compound & system & method & ionization energy [eV] \\
\hline
MoWO4 & two-dimensional (2D) nanosheet & revPBE & 6.42 \\